1. non-crystalline HfO₂ bearing 6.7 OH nm⁻², then with Br in place of OH at 1.7 nm⁻², recoil ejection of HfBr from the surface, HfBr launched as a whole along the outward normal, its Hf having 5 bonds to surface O and lying 2.58 Å below the outermost atom, 1.19 nm² surface cell, T = 0 K: RPBE on r2SCAN geometries (remark: not checked against measurements; a learned potential made the glass) unrelaxed removal energy of neutral HfBr (all atoms fixed) 18.00 eV